{"compound": "LiPS", "space_group": "P21/m", "method": "LDA", "formation energy [eV per atom]": -0.7}
{"compound": "Sc2ZnAl", "space_group": "Cmmm", "method": "r²SCAN", "volume [Å³ per atom]": 19}
{"compound": "Ca3SrSb8", "space_group": "No. 8", "method": "PBEsol", "bulk modulus [GPa]": 36}
{"compound": "GaTiPt", "space_group": "No. 194", "method": "PBEsol", "formation energy [eV per atom]": -0.5}
{"compound": "BaLi2Te2", "space_group": "No. 139", "method": "MACE-MPA-0 (machine-learned potential)", "lowest optical phonon at the zone centre (negative if imaginary) [cm⁻¹]": 54.62}
{"compound": "InWTi2", "space_group": "No. 123", "method": "PBEsol", "elastic constant C13 [GPa]": 106.8, "elastic constant C33 [GPa]": 182.7, "elastic constant C44 [GPa]": 81.47, "Drude plasma energy (mean over directions) [eV]": 3.790, "Drude plasma energy (in the basal plane) [eV]": 3.969, "Drude plasma energy (along c) [eV]": 3.405}
{"compound": "MgCdSnSeS2", "space_group": "Cm", "method": "mBEEF", "remark": "doubtful: it includes the strain energy of another functional's geometry", "energy of mixing from MgCdSnS3 and MgCdSnSe3 in the P3m1 structure [meV/atom]": 3.772}
{"compound": "RhAl3S6", "space_group": "R-3", "system": "-0.8% uniaxial strain along [0001]", "method": "r2SCAN+SOC", "energy relative to the unstrained cell [meV/atom]": 0.386, "uniaxial stress, positive in tension [GPa]": -0.878}
{"compound": "B2 PdAl", "space_group": "Pm-3m", "method": "r²SCAN", "density of states within about 0.4 eV of the Fermi level [states/eV per atom]": 0.292}
{"compound": "InZnRuZr", "space_group": "No. 216", "method": "SevenNet-l3i5 (machine-learned potential)", "elastic constant C11 [GPa]": 145.5, "elastic constant C12 [GPa]": 150.8, "elastic constant C44 [GPa]": 48.29}
{"compound": "TaS2 (tantalum disulphide)", "space_group": "No. 166", "system": "[11-20]–[1-100] shear strain: +4.5%", "method": "HSE06+D3(BJ)", "mean Fermi velocity [10⁵ m/s]": 6.737, "energy relative to the unstrained cell [meV/atom]": 9.584, "shear stress [GPa]": 3.442}
{"compound": "AlPt2TiSr", "space_group": "No. 119", "method": "WC", "density of states within about 0.2 eV of the Fermi level [states/eV per atom]": 1.062}
{"compound": "In2AgCuSe2Te2", "space_group": "No. 1", "system": "[010]–[100] shear strain: +2.25%", "method": "r²SCAN", "lowest optical phonon at the zone centre (negative if imaginary) [cm⁻¹]": 39.97}
{"compound": "Ni5Nb", "space_group": "No. 216", "method": "OFR2", "density of states within about 0.2 eV of the Fermi level [states/eV per atom]": 0.752}
{"compound": "KRbAl2Si2", "space_group": "P4mm", "method": "MACE-MPA-0 (machine-learned potential)", "remark": "without LO-TO splitting", "highest zone-center phonon frequency [cm⁻¹]": 294}
{"compound": "ferroelectric LiNbO3", "space_group": "R3c", "system": "+2% biaxial strain in the (0001) plane", "method": "BLYP", "energy relative to the unstrained cell [meV/atom]": 5.282, "mean in-plane stress, positive in tension [GPa]": 3.680}